Simulation summary

At the harmonic transition-state theory on rev-vdW-DF2 level, Ni/Si-terminated NiSi(111): SiI3OC(CH3)(CHC(CH3)(O))* -> SiI2OC(CH3)(CHC(CH3)(O))* + I* (remark: this method missed its lab check on barriers; a lower, chelated state may have been missed; the barrier may be too low, as DFT didn't follow the whole path) shows a log10 k_f(200 °C) in s⁻¹ of 12.0, a log10 k_f(300 °C) in s⁻¹ of 12.1 and a log10 k_f(400 °C) in s⁻¹ of 12.1.

At the optB88-vdW//rev-vdW-DF2 level, RuOF4* + Zn* → RuOF3* + ZnF* on Ru(0001) (remark: this method puts whole depositions too far uphill) shows a ΔE_rxn (species adsorbed separately) of -0.55 eV.

According to r2SCAN, an O vacancy near the interface of amorphous HfO2 on amorphous In2O3 (0.0 Å into the amorphous HfO2 from interface 1, total charge +2, reaction: H in the O vacancy + H on a nearby anion → the vacancy + H2) (remark: one path at one site in one model; an end point may not be fully relaxed; may include a change elsewhere in the stack; not checked against measurements) has an energy of the transition state relative to the final state of 0.22 eV.

According to transition-state theory on HSE06-D3(BJ)//r2SCAN+rVV10, the reaction GeH2* → Ge* + H2(g) (elimination from an adsorbed fragment; the group's H leaves with one of its own H atoms) bridging the two atoms of one dimer (Ge and Ge) on Ge-terminated Si(001)-(2×1), clean apart from the reaction site, with Ge as the top atomic layer (2.36 nm² cell) (remark: not checked against measurements; the surface rearranged as it relaxed) has a common logarithm of the reaction rate constant over the barrier (s⁻¹) at T = 400 °C of 5.3, a common logarithm of the reaction rate constant over the barrier (s⁻¹) at T = 600 °C of 7.1, a common logarithm of the reaction rate constant over the barrier (s⁻¹) at T = 800 °C of 8.2 and a common logarithm of the reaction rate constant over the barrier (s⁻¹) at T = 1000 °C of 9.0.

At the HSE06 on r2SCAN geometries level, an In atom (bonded to 5 O; 2.51 Å from the defect) at interstitial H (charge -1; as a hydroxyl; nearest metals In at 2.5 Å, In at 2.6 Å, Zn at 2.6 Å, Zn at 2.8 Å and In at 2.9 Å) in amorphous In-Ga-Zn-O (In:Ga:Zn = 1:1:2) (remark: such values missed their lab check, which had only other elements; a learned potential made the glass; metals trap two of the electrons, and in HSE06 such forms are almost never as stable as charge +1) shows an indium-115 quadrupolar coupling C_Q of 157 MHz.

According to RPBE, SrGa2 intermetallic [P6/mmm, no. 191] has an a-axis length of 4.420 Å and a lattice constant c of 4.864 Å. Measurements on it find a = 4.344, c = 4.732 Å (AlB2 type).

At the r2SCAN+rVV10 level, Zr(NMe2)4 adsorbed on amorphous InGaZnO4 with 6.9 OH per nm² (coverage 0.86 per nm², intact) (remark: one small patch, and a learned potential made the glass; the surface is metastable, as it has a lower form; at best metastable, as a reacted form is lower in r2SCAN+rVV10) shows a distortion energy of the surface on adsorption of 1.44 eV, a distortion energy of the adsorbate, E_dist,ads of 1.09 eV, an interaction energy (E_int) of the distorted fragments, adsorbate and surface of -5.25 eV and an E_c^nl contribution to E_ads of -0.96 eV.

At the r2SCAN+rVV10//rev-vdW-DF2 level, the reaction Ni(Me-amd)2* + H* → Ni(Me-amd)* + HMe-amd* on Ni-terminated δ-Ni2Si(100) (axes b < a < c) (HMe-amd: N,N'-dimethylacetamidine, Me-amd: N,N'-dimethylacetamidinate) (remark: this method puts whole depositions too far uphill) shows a ΔE_rxn (species adsorbed separately) of -0.53 eV.

According to rev-vdW-DF2, Mo incorporated at one Si lattice site lying 4.2 Å under the mixed Ru/Si termination of CsCl-type RuSi(110) has a height of the molybdenum atom over the uppermost atoms of the pristine surface of -4.12 Å, a Mo displacement from the ideal lattice site of 0.10 Å, a Mo–Ru nearest-neighbour distance of 2.50 Å, a Mo–Si nearest-neighbour distance of 2.92 Å, a net Bader charge of Mo of 0.88 e and a largest atomic displacement in the host lattice of 0.12 Å.

According to r2SCAN, a Ga dangling bond (backed by three N) with Si in place of the Ga near the interface of Si3N4 on the polar faces of GaN (0.6 Å into the GaN from interface 1, the Ga face, (0001), of GaN against Si3N4) (remark: one site in one model; not checked against measurements) has a passivation reaction energy (negative if exothermic) exchanging atoms with Si and α-Ga (Fermi level at mid-gap of GaN) of -0.27 eV.

At the LAK + Landauer transport level, Ta substituting for Sc at the Σ5 (210)[001] symmetric tilt grain boundary in L12 Al3Sc (2.68 solute atoms per nm²) (remark: the same calculation in r2SCAN missed its lab check on pure metals' clean boundaries; may not be converged) shows an additional specific resistance due to the solute of 0.43 fΩ m², a specific resistance of 1.99 fΩ m², an average electron reflection coefficient of 53.3 % and a Landauer conductance divided by cross-sectional area of 0.2679 ×10¹⁵ S/m².

According to PBEsol on r2SCAN+rVV10 geometries, rutile TiO2 with 2 N for O and 1 O vacancy in 8 formula units (lowest arrangement found, stress-free, space group Imm2, the ideal rutile cell's axes a ≤ b) (remark: not checked against measurements) has a mean Born dynamical charge of nitrogen in the a direction of -3.02 e, an average Z*_bb(N) of -3.02 e and an average c-axis Born charge of nitrogen of -4.53 e.

According to binary-encounter-Bethe (BEB) theory on Hartree-Fock orbitals with an ωB97M-V threshold, gaseous Si(NHtBu)2 (name: bis(tert-butylamido)silicon) (remark: not checked against measurements) has an ionization rate constant K_iz for Maxwellian electrons at T_e = 2 eV of 9e-16 m³/s, an ionization rate constant K_iz for Maxwellian electrons at T_e = 3 eV of 6.2e-15 m³/s, an ionization rate constant K_iz for Maxwellian electrons at T_e = 5 eV of 3.8e-14 m³/s and an ionization rate constant K_iz for Maxwellian electrons at T_e = 10 eV of 1.9e-13 m³/s.

According to r2SCAN, Sb on Ga's site in CuAu-I ordered InGaAs2 [P-4m2] (In and Ga in alternate (001) planes (the real alloy is mostly random), charge +2, atom: Ga with 4 As at 2.46 to 2.53 Å, 4.2 Å from the defect) has a ground-state Bader charge of Ga of 0.68 e and a defect-induced change in the Bader charge on gallium of 0.00 e.

At the rev-vdW-DF2 level, Ag in place of one Si atom in the top plane of the Co/Si-terminated CoSi(100) surface (remark: this method missed its lab check on pure metals; the clean slab may be magnetic) shows a ΔE_sub (Ag from Ag(s), Si to Si(s)) of 1.84 eV.

At the PBEsol on HSE06 geometries level, a vacancy of Al next to a vacancy of O in θ-Al2O3 [C2/m] (charge +1, spin 1, on the Al site with 4 O at a mean 1.77 Å and the O site with 3 Al at a mean 1.83 Å, about C1 symmetry, nucleus: Al with 6 O at 1.82 to 1.95 Å, part of the defect, 3.57 Å from the atom with the most spin) shows an aluminum-27 nuclear quadrupole coupling eQV_zz/h of 5.97 MHz and a ∫(ρ↑ − ρ↓) dV over the atom's Voronoi cell of -0.006 electrons.

According to ωB97M-V//r2SCAN+rVV10, AlMe2Cl adsorbed on bare diamond(100), with symmetric dimers (2×1) (coverage 0.99 per nm², intact) (remark: the same calculation in r2SCAN+rVV10 missed its lab check; partly dissociated, with a bond stretched by over 18%; at best metastable, as a reacted form is lower in r2SCAN+rVV10) has an adsorption energy with respect to 1/2 (AlMe2Cl)2(g) of -0.56 eV.

At the r2SCAN+rVV10 level, a freestanding (011)-oriented HfO2 thin film 8 cation layers thick, cut from the ferroelectric orthorhombic Pca2_1 phase (polar axis c, at +3% biaxial strain, with 1 × (OH⁻ added on the positive face and H⁺ added on the negative face) per 39 Å² cell) (remark: not checked against measurements) shows a deviation of the cation interplanar spacing d_1,2 from its bulk value (planes indexed from the surface with positive polarization charge) of -23.9 %, a deviation of the cation interplanar spacing d_2,3 from its bulk value (planes indexed from the surface with positive polarization charge) of 12.1 %, a deviation of the cation interplanar spacing d_3,4 from its bulk value (planes indexed from the surface with positive polarization charge) of -4.3 %, a deviation of the cation interplanar spacing d_4,5 from its bulk value (planes indexed from the surface with positive polarization charge) of 3.9 %, a deviation of the cation interplanar spacing d_5,6 from its bulk value (planes indexed from the surface with positive polarization charge) of -4.0 % and a deviation of the cation interplanar spacing d_6,7 from its bulk value (planes indexed from the surface with positive polarization charge) of 7.1 %.

At the B2GP-PLYP-D3(BJ)//ωB97X-D3(BJ) level, the gas-phase dissociative electron attachment e⁻ + MoO2Cl2(NHMe2) → MoO2Cl(NHMe2) + Cl⁻ (remark: not checked against measurements) shows a 0 K thermochemical threshold energy of 0.07 eV.

At the r2SCAN+rVV10 level, the ZrN(100)-supported Cu_2 cluster (bare support) (lowest form found, unreacted with the surface) (remark: this method missed its lab check) shows an energy gain per atom on clustering of isolated adatoms (positive if clustering is favourable) of 0.37 eV, a detachment energy of one atom to an isolated adatom of 0.74 eV, an E_form per atom (vs. bulk metal) of 1.29 eV and a binding energy per atom relative to free atoms (positive = bound) of 2.85 eV.

According to RPBE on rescaled PBEsol geometries, the (3 -1 1) surface of TiN [Fm-3m] (unreconstructed, vicinal to (100), lowest-energy edge termination in PBEsol at midway chemical potentials, whose least coordinated atom is N with 3 neighbours, with 0.5 more N atoms per period than the crystal and its terraces would have) (remark: not checked against measurements) has a surface formation energy (chemical potentials midway between the pure elements' limits) of 2.0 J/m^2.

At the PBE0-D3(BJ) on r2SCAN+rVV10 geometries level, the reaction Si-F + NH3 → Si-NH2 + HF of one molecule with one Si-F bond in amorphous fluorinated silicon oxide (SiOF) with 7 at.% fluorine (simulation cell Si36F8O68) (lowest found in a search over such bonds) (remark: barely checked against measurements; the glass is a bond-switching model; probably about 0.2 eV too low, to judge by coupled cluster on molecules) shows an E_TS (vs. free gas + empty glass) of 0.54 eV.

According to LDA, polar orthorhombic ZrO2 (space group 29) with a cation-site Ce fraction of 6.25% ((001) film at 0% biaxial strain, one quasi-random Zr30Ce2O64 cell, uniform polarization reversal with the polar and spacer layers swapping roles) (remark: the same calculation in r2SCAN+rVV10 missed its lab check; real films switch at far lower fields) has a theoretical intrinsic coercivity from the steepest slope of the polarization-reversal path, forward of 8.3 MV/cm and an E_c,int from the path's maximum slope, backward direction of 8.1 MV/cm.

At the r2SCAN level, Zr in an interstitial position in wurtzite AlN (in the lowest form on its migration path) (remark: not checked against measurements) shows a lowest of the three principal elastic dipole components, charge +2, Fermi level pinned to the VBM (positive = lattice dilation) of 23.5 eV, a middle eigenvalue of the elastic dipole tensor, charge state +2, E_F at the valence band maximum (positive for lattice expansion) of 23.9 eV and a largest eigenvalue of the defect force-dipole tensor at charge +2, with the Fermi level at the valence band edge (positive when the defect expands the lattice) of 44.3 eV.